Calculated properties

Formula, System, Functional, Remark, Energy of the heaped or upright form less the flat-lying form [eV]
"4-atom Ag cluster on H-covered Si(100)-(2×1), each dimer atom bearing one H", not reacted with the substrate, DFT (PBEsol), the same calculation in r2SCAN+rVV10 missed its lab check; rests on an intact structure that is metastable against reacting with the surface; the flat form isn't level, 0.33